{"formula": "hexagonal BaCaOS", "sg": "P63mc, hexagonal", "xc": "DFT (r2SCAN)", "remark": "without LO-TO splitting", "ω_max(Γ) [cm⁻¹]": 547}
{"formula": "black P", "case": "-1.5% uniaxial strain along [100]", "xc": "rVV10", "density of electronic states g(E) within roughly 0.2 eV on either side of the Fermi level [states/eV per atom]": 0.025, "energy relative to the unstrained structure [meV atom⁻¹]": 2.275, "uniaxial normal stress (compression negative) [GPa]": -2.402}